formula & symmetry & system & functional & result \\
\hline
SrCaZn & Pnma & spin-orbit: if heavy & phonons alone in r2SCAN, at 300 K & resistivity due to phonon scattering at 300 K, calculated with the r2SCAN functional and any correction for spin-orbit interaction 44.21 uOhm cm; electron MFP at 300 K (r²SCAN, incl. SOC correction if any) 5.0 nm \\
Ta4Nb4Re & C2/m & spin-orbit: if heavy & the Boltzmann equation for a metal (on r2SCAN's electron-phonon coupling, with PBEsol's spin-orbit correction) & resistivity due to phonon scattering at 300 K, calculated with the r2SCAN functional and any correction for spin-orbit interaction 31.90 uOhm cm; minimum eigenvalue of the electron-phonon resistivity tensor ρe-ph at 300 K 28.02 uOhm cm; resistivity anisotropy ρ_max/ρ_min 1.50; electron MFP at 300 K (r²SCAN, incl. SOC correction if any) 3.6 nm; τ_Drude (300 K, r2SCAN, SOC-corrected where applicable) 7.2 fs; r2SCAN square-wire resistivity ρ (w = 8 nm, T = 300 K, any SOC correction included) 38.6 uOhm cm \\
TiVGaC & P63mc & spin-orbit: if heavy & phonons alone in r2SCAN, at 300 K & resistivity due to phonon scattering at 300 K, calculated with the r2SCAN functional and any correction for spin-orbit interaction 24.99 uOhm cm; electron MFP at 300 K (r²SCAN, incl. SOC correction if any) 9.6 nm \\
Li8Mg & R-3 & spin-orbit: if heavy & phonons alone in r2SCAN, at 300 K & resistivity due to phonon scattering at 300 K, calculated with the r2SCAN functional and any correction for spin-orbit interaction 16.47 uOhm cm; electron MFP at 300 K (r²SCAN, incl. SOC correction if any) 7.6 nm \\
Sc3As2Se & Pmmn & spin-orbit: if heavy & phonons alone in r2SCAN, at 300 K & resistivity due to phonon scattering at 300 K, calculated with the r2SCAN functional and any correction for spin-orbit interaction 22.42 uOhm cm; electron MFP at 300 K (r²SCAN, incl. SOC correction if any) 9.9 nm \\
ZrSiPo & P4/nmm & spin-orbit: if heavy & the Boltzmann equation for a metal (on r2SCAN's electron-phonon coupling, with PBEsol's spin-orbit correction) & resistivity due to phonon scattering at 300 K, calculated with the r2SCAN functional and any correction for spin-orbit interaction 34.98 uOhm cm; minimum eigenvalue of the electron-phonon resistivity tensor ρe-ph at 300 K 24.44 uOhm cm; resistivity anisotropy ρ_max/ρ_min 10.37; electron MFP at 300 K (r²SCAN, incl. SOC correction if any) 8.3 nm; τ_Drude (300 K, r2SCAN, SOC-corrected where applicable) 14.1 fs; r2SCAN square-wire resistivity ρ (w = 8 nm, T = 300 K, any SOC correction included) 44.3 uOhm cm \\
La6N5 & P-3m1 & spin-orbit: if heavy & phonons alone in r2SCAN, at 300 K & resistivity due to phonon scattering at 300 K, calculated with the r2SCAN functional and any correction for spin-orbit interaction 106.63 uOhm cm; electron MFP at 300 K (r²SCAN, incl. SOC correction if any) 3.7 nm \\
Sr2Ga & Pnma & spin-orbit: if heavy & phonons alone in r2SCAN, at 300 K & resistivity due to phonon scattering at 300 K, calculated with the r2SCAN functional and any correction for spin-orbit interaction 195.97 uOhm cm; electron MFP at 300 K (r²SCAN, incl. SOC correction if any) 2.4 nm \\
YCu4Si2 & P4_2/mnm & spin-orbit: if heavy & phonons alone in r2SCAN, at 300 K & resistivity due to phonon scattering at 300 K, calculated with the r2SCAN functional and any correction for spin-orbit interaction 19.19 uOhm cm; electron MFP at 300 K (r²SCAN, incl. SOC correction if any) 9.1 nm \\
LiZr3Te6 & P-31m & spin-orbit: if heavy & the Boltzmann equation for a metal (on r2SCAN's electron-phonon coupling, with PBEsol's spin-orbit correction) & resistivity due to phonon scattering at 300 K, calculated with the r2SCAN functional and any correction for spin-orbit interaction 82.18 uOhm cm; minimum eigenvalue of the electron-phonon resistivity tensor ρe-ph at 300 K 59.61 uOhm cm; resistivity anisotropy ρ_max/ρ_min 5.69; electron MFP at 300 K (r²SCAN, incl. SOC correction if any) 4.3 nm; τ_Drude (300 K, r2SCAN, SOC-corrected where applicable) 9.1 fs; r2SCAN square-wire resistivity ρ (w = 8 nm, T = 300 K, any SOC correction included) 82.2 uOhm cm \\
Sc3ZrO & R3m & spin-orbit: if heavy & phonons alone in r2SCAN, at 300 K & resistivity due to phonon scattering at 300 K, calculated with the r2SCAN functional and any correction for spin-orbit interaction 129.17 uOhm cm; electron MFP at 300 K (r²SCAN, incl. SOC correction if any) 2.1 nm \\
LaGa2 & P6/mmm & spin-orbit: if heavy & phonons alone in r2SCAN, at 300 K & resistivity due to phonon scattering at 300 K, calculated with the r2SCAN functional and any correction for spin-orbit interaction 53.43 uOhm cm; electron MFP at 300 K (r²SCAN, incl. SOC correction if any) 3.9 nm \\
La3CS2 & C2/m & spin-orbit: if heavy & phonons alone in r2SCAN, at 300 K & resistivity due to phonon scattering at 300 K, calculated with the r2SCAN functional and any correction for spin-orbit interaction 48.89 uOhm cm; electron MFP at 300 K (r²SCAN, incl. SOC correction if any) 5.0 nm \\
La3ZnO & Cmcm & spin-orbit: if heavy & phonons alone in r2SCAN, at 300 K & resistivity due to phonon scattering at 300 K, calculated with the r2SCAN functional and any correction for spin-orbit interaction 108.92 uOhm cm; electron MFP at 300 K (r²SCAN, incl. SOC correction if any) 2.1 nm \\
Zr2N & P-31m & spin-orbit: if heavy & phonons alone in r2SCAN, at 300 K & resistivity due to phonon scattering at 300 K, calculated with the r2SCAN functional and any correction for spin-orbit interaction 120.39 uOhm cm; electron MFP at 300 K (r²SCAN, incl. SOC correction if any) 2.1 nm \\
Nb2VC2 & C2/c & spin-orbit: if heavy & phonons alone in r2SCAN, at 300 K & resistivity due to phonon scattering at 300 K, calculated with the r2SCAN functional and any correction for spin-orbit interaction 32.47 uOhm cm; electron MFP at 300 K (r²SCAN, incl. SOC correction if any) 5.0 nm \\
TiWB3 & Cmcm & spin-orbit: if heavy & the Boltzmann equation for a metal (on r2SCAN's electron-phonon coupling, with PBEsol's spin-orbit correction) & resistivity due to phonon scattering at 300 K, calculated with the r2SCAN functional and any correction for spin-orbit interaction 15.42 uOhm cm; phonon-limited resistivity at 300 K along the most conductive direction (r2SCAN, with any spin-orbit correction) 14.03 uOhm cm; maximum-to-minimum directional resistivity ratio from r2SCAN with any spin-orbit coupling correction 1.33; electron MFP at 300 K (r²SCAN, incl. SOC correction if any) 9.0 nm; Drude transport lifetime τtr at T = 300 K 14.1 fs; r2SCAN square-wire resistivity ρ (w = 8 nm, T = 300 K, any SOC correction included) 27.2 uOhm cm \\
HfZr2C2 & C2/m & spin-orbit: if heavy & the Boltzmann equation for a metal (on r2SCAN's electron-phonon coupling, with PBEsol's spin-orbit correction) & resistivity due to phonon scattering at 300 K, calculated with the r2SCAN functional and any correction for spin-orbit interaction 22.32 uOhm cm; phonon-limited resistivity at 300 K along the most conductive direction (r2SCAN, with any spin-orbit correction) 18.32 uOhm cm; maximum-to-minimum directional resistivity ratio from r2SCAN with any spin-orbit coupling correction 1.74; electron MFP at 300 K (r²SCAN, incl. SOC correction if any) 8.5 nm; τ_Drude (300 K, r2SCAN, SOC-corrected where applicable) 17.5 fs; r2SCAN square-wire resistivity ρ (w = 8 nm, T = 300 K, any SOC correction included) 34.6 uOhm cm \\
Zr4AuIn3 & P4/mmm & spin-orbit: if heavy & the Boltzmann equation for a metal (on r2SCAN's electron-phonon coupling, with PBEsol's spin-orbit correction) & resistivity due to phonon scattering at 300 K, calculated with the r2SCAN functional and any correction for spin-orbit interaction 36.11 uOhm cm; minimum eigenvalue of the electron-phonon resistivity tensor ρe-ph at 300 K 28.15 uOhm cm; resistivity anisotropy ρ_max/ρ_min 2.95; electron MFP at 300 K (r²SCAN, incl. SOC correction if any) 4.4 nm; τ_Drude (300 K, r2SCAN, SOC-corrected where applicable) 9.6 fs; r2SCAN square-wire resistivity ρ (w = 8 nm, T = 300 K, any SOC correction included) 36.6 uOhm cm \\
Cu5Ge & P-62m & spin-orbit: if heavy & phonons alone in r2SCAN, at 300 K & resistivity due to phonon scattering at 300 K, calculated with the r2SCAN functional and any correction for spin-orbit interaction 7.26 uOhm cm; electron MFP at 300 K (r²SCAN, incl. SOC correction if any) 12.3 nm \\
Ti2MoB6 & P6/mmm & spin-orbit: if heavy & phonons alone in r2SCAN, at 300 K & resistivity due to phonon scattering at 300 K, calculated with the r2SCAN functional and any correction for spin-orbit interaction 12.32 uOhm cm; electron MFP at 300 K (r²SCAN, incl. SOC correction if any) 10.6 nm \\
Zr2BSb & P6_3/mmc & spin-orbit: if heavy & the Boltzmann equation for a metal (on r2SCAN's electron-phonon coupling, with PBEsol's spin-orbit correction) & resistivity due to phonon scattering at 300 K, calculated with the r2SCAN functional and any correction for spin-orbit interaction 25.98 uOhm cm; phonon-limited resistivity at 300 K along the most conductive direction (r2SCAN, with any spin-orbit correction) 23.33 uOhm cm; maximum-to-minimum directional resistivity ratio from r2SCAN with any spin-orbit coupling correction 1.18; electron MFP at 300 K (r²SCAN, incl. SOC correction if any) 6.2 nm; Drude transport lifetime τtr at T = 300 K 10.0 fs; r2SCAN square-wire resistivity ρ (w = 8 nm, T = 300 K, any SOC correction included) 33.2 uOhm cm \\
beta′-MgAg & - & spin-orbit: if heavy & phonons alone in r2SCAN, at 300 K & resistivity due to phonon scattering at 300 K, calculated with the r2SCAN functional and any correction for spin-orbit interaction 3.75 uOhm cm; electron MFP at 300 K (r²SCAN, incl. SOC correction if any) 25.9 nm \\
Nb3Mo3Al2 & Pmm2 & spin-orbit: if heavy & phonons alone in r2SCAN, at 300 K & resistivity due to phonon scattering at 300 K, calculated with the r2SCAN functional and any correction for spin-orbit interaction 110.77 uOhm cm; electron MFP at 300 K (r²SCAN, incl. SOC correction if any) 1.5 nm \\